First-principles data

[sX-LDA] ScNbS₄ (scandium niobium sulfide) in P2/c, #13: calculated minimum direct energy gap = 1.054 eV
[HSE] Tl₆WO₁₂ (thallium tungsten oxide) in R3̄, #148: calculated minimum direct energy gap = 1.372 eV
[DD-PBE0+SOC] In₂Al₃As₅ (indium aluminum arsenide) in I4̄m2, #119, on the lattice of Ga2Al3As5: calculated minimum direct energy gap = 1.602 eV
[sX-LDA] zincblende BeS, +2% biaxial strain in the (110) plane, other dimensions held: calculated minimum direct energy gap = 6.211 eV, energy relative to the unstrained structure = 8.497 meV per atom, mean in-plane stress (negative in compression) = 4.892 GPa